When atomic H adsorbed on Mo(321) precovered with 5.4 SiCl per nm² (1.11 nm² cell) is calculated with r2SCAN+rVV10//rev-vdW-DF2 (remark: the same calculation in rev-vdW-DF2 missed its lab check on clean surfaces; an adsorbed state may be short-lived; the layer is metastable), the E_f [reference species: H₂(g)] is -0.75 eV and the adsorption energy penalty vs. the clean surface (positive = weaker binding) is 0.15 eV. We ran RPBE//rev-vdW-DF2 on CHCHCHCHCH/MoSi₂(101̄1) (hexagonal phase, Si termination) (remark: the same calculation in rev-vdW-DF2 missed its lab check) and found that its formation energy referenced to gas-phase CH₄ and H₂ is 6.45 eV. We ran rev-vdW-DF2 on adsorbed CHCCHCHC on Si-terminated NbSi₂(101̄2) (remark: this method missed its lab check) and found that its formation energy referenced to gas-phase CH₄ and H₂ is 5.30 eV. When CH2C(CH)CH2 adsorbed on Ru(0001) precovered with 12.6 O per nm² (1.59 nm² cell) is calculated with optB88-vdW//rev-vdW-DF2 (remark: the same calculation in rev-vdW-DF2 missed its lab check on clean surfaces), the formation energy referenced to gas-phase CH₄ and H₂ is 4.68 eV. When TiCl₂ on Si-precovered (13.2 nm⁻²), Si-terminated C54-TiSi₂(111) (1.36 nm² cell) is calculated with r2SCAN+rVV10//rev-vdW-DF2 (remark: the same calculation in rev-vdW-DF2 missed its lab check on clean surfaces; the search may have missed a lower arrangement of the layer), the formation energy with Ti(s), HCl(g) and H₂(g) as reference states is -4.15 eV. We ran r2SCAN on V_N defect in the interface region of Si₃N₄ on Si(111) (2.9 Å into the amorphous Si3N4 from interface 2, at a site bonded to 3 Si, Fermi level at the VBM of Si, against N2 molecules) (remark: one site in one model; includes a wider rearrangement of the stack; not checked against measurements) and found that its ΔHf (q = -1) is 2.36 eV. When Co(CO)(NO) adsorbed on CoSi₂(110) exposing both Co and Si atoms is calculated with RPBE//rev-vdW-DF2 (remark: the same calculation in rev-vdW-DF2 missed its lab check), the E_f [Co(s)/CH₄(g)/H₂O(g)/NH₃(g)/H₂(g) references] is 3.92 eV. We ran HISS on self-trapped holes (a peroxide at charge +2) in amorphous In-Ga-Zn oxide (In:Ga:Zn = 3:1:2) (on atoms within a few Å of an O site at the top of the valence band, originally bonded to Zn at 1.95 Å, Zn at 2.00 Å, In at 2.08 Å, Zn at 2.39 Å, Fermi level at the conduction band minimum, against the perfect film) (remark: a learned potential made the glass; not checked against measurements, and a related check on crystals missed; one site in one model) and found that its charged-state formation energy (q = +2) is 2.90 eV. We ran HSE06 (relaxed in HSE06) on an interstitial N2 molecule in amorphous In-Ga-Zn oxide (In:Ga:Zn = 3:1:1) (at a site beside a void where it rests at charge 0 as an N2 molecule, with N bonded to no metal, and N bonded to no metal, Fermi level at the conduction band minimum, against N2 gas) (remark: a learned potential made the glass; not checked against measurements; without dispersion; one site in one model) and found that its charged-state formation energy (q = 0) is 0.40 eV. We ran r2SCAN on one F atom replacing one O atom in a-InGaZnO₄ at a reduced density of 5.24 g/cm³ (at an O site originally bonded to Ga at 1.87 Å, In at 2.11 Å, In at 2.15 Å, Fermi level at the conduction band minimum, against ½F2 and ½O2) (remark: a learned potential made the glass; not checked against measurements; one site in one model; in a larger cell the conduction band may take its electrons) and found that its charged-state formation energy (q = -1) is 0.91 eV. We ran optB88-vdW//rev-vdW-DF2 on CH3CHOH adsorbed on Co(0001) (remark: the same calculation in rev-vdW-DF2 missed its lab check) and found that its energy of formation from CH₄(g), H₂O(g) and H₂(g) is 1.67 eV. We ran r2SCAN on near-interface oxygen vacancy in a-ZrO₂/a-Al₂O₃ (3.1 Å into the amorphous ZrO2 from interface 2, at a site bonded to 2 Zr, Fermi level at the VBM of amorphous ZrO2, against O2 molecules) (remark: one site in one model; a lower structure may be missing; not checked against measurements) and found that its ΔHf (q = +2) is -0.10 eV. When SiN adsorbed on Ir(111) is calculated with RPBE//rev-vdW-DF2 (remark: the same calculation in rev-vdW-DF2 missed its lab check), the energy of formation from NH₃(g), SiH₄(g) and H₂(g) is 0.32 eV. We ran optB88-vdW//rev-vdW-DF2 on Ti(N(CH3)2)3Cp adsorbed on Al-terminated Al3Ti(110) (remark: the same calculation in rev-vdW-DF2 missed its lab check) and found that its formation energy relative to gas-phase Ti(N(CH₃)₂)3Cp is -1.23 eV and its E_form using solid Ti and CH₄, NH₃ and H₂ gases as references is 7.81 eV. We ran rev-vdW-DF2 on SiH2F adsorbed on Si-terminated tetragonal WSi2(112) (remark: this method missed its lab check; some starts fell apart, so it may be short-lived) and found that its energy of formation from HF(g), SiH₄(g) and H₂(g) is -1.92 eV. When Ti(HCl)(NH2)CpCl2 adsorbed on N/Ti-terminated TiN(100) is calculated with RPBE//rev-vdW-DF2 (remark: the same calculation in rev-vdW-DF2 missed its lab check; some starts fell apart, so it may be short-lived), the E_f [Ti(s)/CH₄(g)/HCl(g)/NH₃(g)/H₂(g) references] is 2.39 eV. We ran optB88-vdW//rev-vdW-DF2 on Al(CH₃)₂ClI adsorbed on Al₃Sc(111) exposing both Al and Sc atoms (remark: the same calculation in rev-vdW-DF2 missed its lab check; some starts fell apart, so it may be short-lived) and found that its E_f [Al(s)/CH₄(g)/HCl(g)/HI(g)/H₂(g) references] is -3.18 eV. We ran HSE06 on interstitial O in amorphous In-Ga-Zn-O with an In:Ga:Zn atomic ratio of 4:2:3 (at a site where it rests at charge 0 as a peroxide ion, with O bonded to In at 2.12 Å, In at 2.20 Å, In at 2.55 Å, and O bonded to Zn at 1.94 Å, In at 2.18 Å, Ga at 2.23 Å, Fermi level at the conduction band minimum, against ½O2) (remark: a learned potential made the glass; not checked against measurements, and a related check on crystals missed; one site in one model) and found that its charged-state formation energy (q = 0) is 0.88 eV. We ran HSE06 (relaxed in HSE06) on interstitial oxygen in amorphous indium gallium oxide (In:Ga = 1:2) (at a site where it rests at charge 0 as a peroxide ion, with O bonded to Ga at 1.82 Å, and O bonded to Ga at 1.81 Å, Ga at 2.22 Å, Fermi level at the conduction band minimum, against ½O2) (remark: a learned potential made the glass; not checked against measurements, and a related check on crystals missed; one site in one model; includes a lasting rearrangement of the glass; a lower form of another sort isn't counted) and found that its charged-state formation energy (q = -1) is 0.40 eV. When cyclo-CH₂CH₂CHCHCH adsorbed on the Al/Rh-terminated RhAl(110) surface is calculated with rev-vdW-DF2 (remark: this method missed its lab check), the formation energy referenced to gas-phase CH₄ and H₂ is 4.23 eV. When near-interface V_O for SiO₂ on the polar c-plane faces of 4H-SiC (2.6 Å into the amorphous SiO2 from interface 1, the Si face, (0001), of 4H-SiC against SiO2, at a site bonded to 2 Si, Fermi level at the VBM of 4H-SiC, against O2 molecules) is calculated with HSE06 (remark: one site in one model; the carrier is trapped on other atoms nearby; not checked against measurements), the ΔHf (q = +1) is 5.23 eV. We ran rev-vdW-DF2 on the CF₃C(O)O/Rh(211) adsorption system (remark: this method missed its lab check) and found that its formation energy (gas-phase reference states: H₂O, CH₄, HF, H₂) is 3.31 eV. We ran HISS on interstitial O in amorphous In-Zn oxide (In:Zn = 1:1) (at a site where it rests at charge 0 as a peroxide ion, with O bonded to Zn at 2.12 Å, In at 2.19 Å, and O bonded to In at 2.25 Å, In at 2.34 Å, In at 2.55 Å, Fermi level at the conduction band minimum, against ½O2) (remark: a learned potential made the glass; not checked against measurements, and a related check on crystals missed; one site in one model; includes a lasting rearrangement of the glass) and found that its charged-state formation energy (q = -2) is -1.01 eV. We ran r2SCAN+rVV10//rev-vdW-DF2 on adsorbed CH₃C(C)CH₂ on Si-terminated TaSi₂(101̄2) (remark: the same calculation in rev-vdW-DF2 missed its lab check; the surface itself rearranges) and found that its formation energy referenced to gas-phase CH₄ and H₂ is 3.40 eV.